Simulation summary

LAK on r2SCAN geometries gives a Ga atom (bonded to 4 O; 3.74 Å from the defect) at an O vacancy holding one H (charge +1; as H on metal; the missing O was bonded to 1 In, 1 Ga and 1 Zn; nearest metals Ga at 1.7 Å, Zn at 2.0 Å, In at 2.3 Å, Ga at 2.8 Å and Ga at 3.3 Å) in amorphous InGaZnO4 of low density (5.53 g/cm³) (remark: such values missed their lab check; a learned potential made the glass; includes a lasting rearrangement of the glass) a ⁷¹Ga quadrupole coupling constant (C_Q) of 18.5 MHz.
r2SCAN predicts that a Ga atom (bonded to 4 O; 2.71 Å from the defect) at interstitial H (charge +1; as a hydroxyl; nearest metals Ga at 2.4 Å, Ga at 2.5 Å, Ga at 2.6 Å, Ga at 2.7 Å and Ga at 3.2 Å) in a-Ga2O3 (remark: such values missed their lab check; a learned potential made the glass; the sign means little, as η is near 1) has a ⁷¹Ga quadrupole coupling constant (C_Q) of -10.8 MHz and a quadrupole asymmetry parameter η of 0.94.
r2SCAN gives a Ga atom (bonded to 4 O; 3.10 Å from the defect) at interstitial H (charge -1; as a hydroxyl; nearest metals Zn at 2.5 Å, Ga at 2.5 Å, In at 2.8 Å, Zn at 2.8 Å and In at 3.0 Å) in amorphous In-Ga-Zn-O (In:Ga:Zn = 2:2:1) (remark: such values missed their lab check; a learned potential made the glass; metals trap two of the electrons, and in HSE06 such forms are almost never as stable as charge +1) a ⁷¹Ga quadrupole coupling constant (C_Q) of -12.8 MHz and a quadrupole asymmetry parameter η of 0.59.
r2SCAN predicts that a Ga atom (bonded to 4 O; 2.68 Å from the defect) at an O vacancy holding two H (charge +2; as one H on metal and a hydroxyl; the missing O was bonded to 4 In; nearest metals In at 2.0 Å, In at 2.2 Å, In at 2.3 Å, In at 2.5 Å and Ga at 3.5 Å) in amorphous In-Ga-Zn-O (In:Ga:Zn = 3:1:2) (remark: such values missed their lab check; a learned potential made the glass; includes a lasting rearrangement of the glass) has a ⁷¹Ga quadrupole coupling constant (C_Q) of -14.6 MHz and a quadrupole asymmetry parameter η of 0.50.
LAK on r2SCAN geometries predicts that a Ga atom (bonded to 4 O; 3.37 Å from the defect) at an O vacancy holding one H (charge -1; as H on metal; the missing O was bonded to 1 In, 1 Ga and 2 Zn; nearest metals Ga at 1.5 Å, Zn at 1.9 Å, Zn at 2.6 Å, In at 2.7 Å and Ga at 3.6 Å) in amorphous In-Ga-Zn-O (In:Ga:Zn = 1:3:2) (remark: such values missed their lab check; a learned potential made the glass; it may ionize in a larger cell; metals trap two of the electrons, and in HSE06 such forms are almost never as stable as charge +1) has a ⁷¹Ga quadrupole coupling constant (C_Q) of 19.3 MHz.
r2SCAN predicts that a Ga atom (bonded to 4 O; 3.66 Å from the defect) at an O vacancy (charge +2; the missing O was bonded to 3 In; nearest metals In at 2.2 Å, In at 2.9 Å, In at 3.0 Å, Zn at 3.1 Å and Ga at 3.6 Å) in amorphous In-Ga-Zn-O (In:Ga:Zn = 2:1:2) (remark: such values missed their lab check; a learned potential made the glass) has a ⁷¹Ga quadrupole coupling constant (C_Q) of 20.9 MHz and a quadrupole asymmetry parameter η of 0.60.
HSE06 on r2SCAN geometries predicts that a Ga atom (bonded to 4 O; 2.54 Å from the defect) at interstitial H (charge -1; as a hydroxyl; nearest metals Ga at 2.4 Å, Ga at 2.5 Å, Ga at 2.9 Å, In at 3.1 Å and Ga at 3.3 Å) in amorphous In-Ga-Zn oxide (In:Ga:Zn = 1:4:1) (remark: such values missed their lab check; a learned potential made the glass; metals trap two of the electrons, and in HSE06 such forms are almost never as stable as charge +1) has a ⁷¹Ga quadrupole coupling constant (C_Q) of -13.1 MHz.
HSE06 on r2SCAN geometries gives a Ga atom (bonded to 4 O; to 5 O without the defect; 2.86 Å from the defect) at an O vacancy (charge +2; the missing O was bonded to 1 Ga and 3 Zn; nearest metals Zn at 2.1 Å, Zn at 2.4 Å, Ga at 2.5 Å, Ga at 2.9 Å and Zn at 3.2 Å) in amorphous In-Ga-Zn oxide (In:Ga:Zn = 1:3:6) (remark: such values missed their lab check; a learned potential made the glass; the structure isn't a minimum in HSE06; includes a lasting rearrangement of the glass) a ⁷¹Ga quadrupole coupling constant (C_Q) of -22.0 MHz.
r2SCAN with semicore states gives a Ga atom (bonded to 4 O at 1.86 to 1.94 Å) in amorphous In-Ga-Zn-O (In:Ga:Zn = 1:1:2) (pristine, quenched model 3) (remark: such values missed their lab check; a learned potential made the glass) a ⁷¹Ga quadrupole coupling constant (C_Q) of -16.4 MHz.
HSE06 on r2SCAN geometries predicts that a Ga atom (bonded to 5 O; 3.09 Å from the defect) at an O vacancy holding one H (charge +1; as H on metal; the missing O was bonded to 1 In, 1 Ga and 1 Zn; nearest metals Ga at 1.8 Å, In at 2.1 Å, Zn at 2.5 Å, Ga at 2.8 Å and Zn at 3.4 Å) in amorphous In-Ga-Zn-O (In:Ga:Zn = 1:2:1) (remark: such values missed their lab check; a learned potential made the glass) has a ⁷¹Ga quadrupole coupling constant (C_Q) of 8.4 MHz.
r2SCAN gives a Ga atom (bonded to 4 O; 3.92 Å from the defect) at an O vacancy holding one H (charge -1; as H on metal; the missing O was bonded to 3 Ga; nearest metals Ga at 1.6 Å, In at 1.8 Å, Ga at 2.1 Å, Ga at 3.1 Å and Ga at 3.4 Å) in a-In-Ga-O (cation ratio In:Ga = 1:5) (remark: such values missed their lab check; a learned potential made the glass; metals trap two of the electrons, and in HSE06 such forms are almost never as stable as charge +1) a ⁷¹Ga quadrupole coupling constant (C_Q) of 9.4 MHz and a quadrupole asymmetry parameter η of 0.83.